Computed values

| Crystal | Symmetry | System | Method | Remark | ⁹¹Zr anisotropic hyperfine coupling constant b (A∥ = a + 2b) [MHz] |
|---|---|---|---|---|---|
| HfZrO4 | Pc | interstitial H, polar orthorhombic phase, Hf and Zr in alternate (001) planes, charge 0, spin 1/2, about C1 symmetry, nucleus: Zr with 7 O at 2.05 to 2.25 Å, 3.53 Å from the atom with the most spin | r²SCAN on HSE06 geometries | hardly checked against measurements for such a metal; this charge is never the stable one; the orbital term is left out, and may be large; the isotropic part lacks core polarization; in a test radical the isotropic part was over 25% off the all-electron value | 1.07 |
| monoclinic ZrO2 | - | (N(O) + H(i)) complex, charge -1, spin 1/2, on the O site with 3 Zr at a mean 2.09 Å, about C1 symmetry, nucleus: Zr with 6 O at 2.13 to 2.28 Å, 1 N at 2.17 Å and 1 H at 2.41 Å, with the most spin | DD-PBE0 on HSE06 geometries | hardly checked against measurements for such a metal; this charge is never the stable one; the orbital term is left out, and may be large; the isotropic part lacks core polarization | -8.78 |